DFT results

Within SOGGA11, TiTa2Si2 (No. 127) is found to have a near-Fermi-level density of states (DOS, window half-width ≈ 0.2 eV) of 0.295 states/eV per atom.
Within PET-OMat-S (machine-learned potential), Rb2AgIrCl6 (No. 164) is found to have an E_form of -1.27 eV per atom.
Au6LiAg (No. 65) (-0.75% axial strain in the [010] direction) was studied in HSE, where its calculated band gap equals 0.00 eV.
Within MACE-MPA-0 (machine-learned potential), ordered In0.2Ga0.8P (No. 160) (-2% axial strain in the [0001] direction) is found to have an E_strain of 3.383 meV/atom and an axial stress under uniaxial loading (tensile positive) of -2.445 GPa.
Within rVV10, WMo2Se2Te4 (P3m1) (remark: without LO-TO splitting) is found to have a highest Γ-point phonon frequency of 277 cm^-1.
chalcopyrite AgGaSe2 was studied in PET-MAD-S 1.6 (machine-learned potential), where its E_form equals -0.54 eV per atom. Measurements on it find a formation enthalpy of -239.4 kJ/mol (298 K, EMF).
Within rVV10, SnI2 (P3m1) is found to have a volume per atom of 41.3 Å^3/atom.
AgNaSn2I6 (R3) was studied in r²SCAN+D3(BJ) (remark: doubtful: it includes the strain energy of another functional's geometry), where its E_form equals -0.85 eV per atom.